Calculated properties

crystal, case, method, remark, result
pristine α-Al2O3(0001), "surface O atom (bonded to 3 Al, and to Cl of the adsorbate; 0.1 Å below the adsorbate-free surface's top heavy atom) beside reacted Cl2 (split into Cl (on O) and Cl (on Al)), surface coverage 0.73 nm⁻²", r2SCAN on r2SCAN+rVV10 geometries, other products may be lower, Bader atomic charge q(O) in the electronic ground state -1.17 e
(101) surface of α-cristobalite SiO2 with a single-silanol density of 4.9 nm⁻², "O atom (in C7H12HfNO2; bonded to O and Hf) of the adsorbed product of the step O-Hf(C5H5)(NMe2)2* + H2O2 → O-Hf(C5H5)(NMe2)(OOH)* + HNMe2 (earlier: HfCp(NMe2)3 binds at O-H and loses NMe2 as HNMe2), surface coverage 0.61 nm⁻²", r2SCAN on r2SCAN+rVV10 geometries, "the product may have lower forms; less sure, as electrons probably drifted into a level that the hole pulls down", "Q_Bader of O (final state, incl. core-hole charge) -0.31 e; ΔN_Bader of the adsorbate (core-hole state minus ground state, overestimates charge transfer) 0.12"
amorphous Al2O3 film between (110)-oriented molybdenum electrodes, O atom (bonded to 4 Al at 1.90 to 2.06 Å; 3.7 Å into the amorphous Al2O3 from the electrode's outer plane) in a stack, r²SCAN, "one small model of the interface; the stack has a lower, rebuilt form", net atomic charge of O from Bader analysis of the ground state -1.77 e; screening charge (electrons gained) on the core-hole atom in bands within roughly 1 eV of E_F -0.01
B4 ZnO, "interstitial H atom neighboring N at the O position, in the q = 0 charge state", r²SCAN, -, Bader partial charge q on one oxygen atom lying 3.7 Å from the defect center -1.27 e; Bader partial charge q on one oxygen atom lying 3.8 Å from the defect center -1.27 e
"hydroxylated monoclinic HfO2(-111), with 2.3 terminal OH and 2.3 bridging OH per nm²", "surface O atom (bonded to 2 Hf, and to Si of the adsorbate; 0.6 Å below the adsorbate-free surface's top heavy atom) beside the adsorbed product of the step O-H* + SiMe3(NMe2) → O-SiMe3* + HNMe2, coverage 0.76 per nm²", r2SCAN on r2SCAN+rVV10 geometries, the product may have lower forms, "Bader atomic charge q(O) in the electronic ground state -1.49 e; Q_Bader of O (final state, incl. core-hole charge) -0.88 e"
bixbyite Y2O3(111) fluorinated to 3.1 bridge-bonded F atoms nm⁻², surface O atom (bonded to 3 Y; 0.5 Å below the surface's top heavy atom; one of 9 alike), r2SCAN on r2SCAN+rVV10 geometries, -, "Bader atomic charge q(O) in the electronic ground state -1.45 e; Q_Bader of O (final state, incl. core-hole charge) -0.85 e; range of initial-state O 1s core-level shifts among like atoms (max − min) 0.16 eV"
TiN(001)/m-ZrO2(010)/TiN(001) (+5.5 O/nm²), O atom (bonded to 4 Zr at 2.13 to 2.34 Å; 4.5 Å into the monoclinic ZrO2(010) from the electrode's outer plane) in a stack, r²SCAN, one small model of the interface, net atomic charge of O from Bader analysis of the ground state -1.36 e; screening charge (electrons gained) on the core-hole atom in bands within roughly 1 eV of E_F 0.00
"fully oxygen-covered TiN(111), with the O adatoms extending the N sublattice and a third of them carrying H", "surface O atom (bonded to H, and to C of the adsorbate; donating an H bond to O; 2.0 Å above the adsorbate-free surface's top heavy atom) beside reacted butanal (turned into C4H9O2 (with OH from the slab, on Ti)), surface coverage 1.08 nm⁻²", r2SCAN on r2SCAN+rVV10 geometries, an idealized termination; other products may be lower; the hole is probably overscreened in this small cell, "Q_Bader of O (final state, incl. core-hole charge) -0.74 e"